Calculated properties

rhombohedral manganese(III) sulfide (R-3c) by DFT (PBEsol) (remark: not the ground state; doubtful) -> electronic density of states near the Fermi level (within about 0.2 eV) 0.415 states/eV per atom, spin polarization P close to the Fermi level -79.04 %